Computed values

Within MS2, Al2CS (#122) is found to have a mean electron mass of 0.32 electron masses. C4HN5 (P21/c) (+1.5% uniaxial strain along [100], other dimensions held) was studied in GW (G₀W₀@PBEsol), where its calculated smallest direct gap equals 6.692 eV. Within v2-sregTM, intermetallic Co2Pt2Ni7 (#12) is found to have a density of states within about 0.4 eV of the Fermi level of 1.159 states/eV per atom, a spin polarisation near the Fermi level of -60.65 % and a largest spin moment on one atom of 1.817 μB. Within DFT-r2SCAN, ZrSrTeO6 (#149) is found to have a hole mass (harmonic mean over directions) of 5.276 m_e, a shear modulus (Hill average) of 44.64 GPa, a Young's modulus (Hill average) of 115.9 GPa, an elastic constant C11 of 220.6 GPa and an elastic constant C12 of 113.5 GPa. Zr3GeN (#63) was studied in vdW-DF2, where its density of states within about 0.2 eV of the Fermi level equals 0.501 states/eV per atom. Pb2Sb2S3Po2 (#164) was studied in rVV10, where its bulk modulus equals 42 GPa. Within r²SCAN+rVV10, Hg2CdS2Se (#5) is found to have a hole mass (harmonic mean over directions) of 0.759 m_e. ordered Ga0.2Al0.8As0.2Sb0.8 (#44) (3 GPa) was studied in DFT-PBEsol, where its calculated band gap equals 0.6 eV. ordered Mg0.25Hg0.75S (#160) (under uniaxial strain of -1% in the [1-100] direction) was studied in PBEsol+D3, where its calculated band gap equals 0.2 eV. InVF6 (indium vanadium fluoride) (#225) was studied in DFT-r2SCAN, where its volume equals 16 Å³ per atom. Within MS0, intermetallic CrIr4 (#87) (remark: doubtful: it includes the strain energy of another functional's geometry) is found to have an energy of formation of -0.1 eV per atom. Within DFT-r2SCAN, intermetallic YAg3Al2 (#65) is found to have a density of states within about 0.2 eV of the Fermi level of 0.380 states/eV per atom.